Simulation summary

Be3B13N15 in R3m, No. 160 by r2SCAN => formation energy from the elements -1.2 eV per atom
thortveitite-type In2Ge2O7 in C2/m, No. 12, (110) surface by r2SCAN => γ_surf 1.0 J/m^2
In2TeSe2 in I41md by r2SCAN+rVV10 => bulk modulus B 18 GPa
NaPd2PtGeSi in Imm2, No. 44 by r2SCAN => formation energy from the elements -0.6 eV per atom
BaPa3N3Te in P4/nmm by r2SCAN => average volume per atom 24 A^3/atom
MgNiIr5CdB2 in Cmmm by r2SCAN => net spin moment 0.0 μ_B/atom
BaNiO3 in R-3m, No. 166 by r2SCAN+U, harmonic => lowest optical phonon frequency at Γ from r2SCAN+U (negative if imaginary) -102 cm⁻¹, ω_max(Γ) (r2SCAN+U, no LO-TO splitting) 649 cm⁻¹, minimum phonon frequency over cell-doubling q-points calculated with r2SCAN+U (negative values indicate imaginary modes) -102 cm⁻¹, frequency of the most unstable phonon mode from r²SCAN+U (negative, or 0 if all modes are stable) -102 cm⁻¹, maximum phonon frequency (r2SCAN+U) 653 cm⁻¹
KY3S5 in Cmcm by HSE06 => computed direct band gap 1.83 eV, computed band-gap energy (incl. SOC) 1.83 eV
CuSc2AsS2 in R3m, No. 160 by r2SCAN+rVV10 => shear elastic modulus 46 GPa, E 118 GPa
Co2MnN3 in R3m, No. 160 by r2SCAN (remark: the magnetic order is undecided) => largest atomic magnetic moment 2.68 μB, J_s 1.00 T, absolute value of the spin polarization at E_F 34 %, min(E_non-FM) − E_FM 1 meV per magnetic atom
stannite Cu2HgSnSe4 in I-42m, No. 121, (110) surface by r2SCAN => γ_surf 0.4 J/m^2
Mg3Sn3O6N2 in R-3m, No. 166, (02-21) surface by r2SCAN => γ_surf 1.6 J/m^2
MnBr2 in P-3m1 by r2SCAN+rVV10 => E_exf 12.7 meV Å⁻²
CsCdScSe3 in Cmcm by r2SCAN => bulk modulus B 27 GPa
MgGeV2O8 in P-4, No. 81, (112) surface by r2SCAN => γ_surf 0.8 J/m^2
Ni4ZnGe3 in R3, No. 146 by r2SCAN => formation energy from the elements -0.2 eV per atom